{"compound": "TmKGeCl₆", "space_group": "P312", "method": "HSE", "remark": "4f levels left out", "calculated minimum direct energy gap [eV]": 5.05}
{"compound": "ScNb2Mn3", "space_group": "P4/mmm", "method": "r²SCAN", "λ_dip (reflectance) [nm]": 410, "reflectance at the dip [%]": 42}